Computed values

We ran PET-OMAD-S (machine-learned potential) on magnesium on the scandium site in Ru<sub>4</sub>Zr<sub>3</sub>Sc in R-3m, no. 166 (sublattice concentration 1/4) and found that its energy of substitution is 1.10 eV.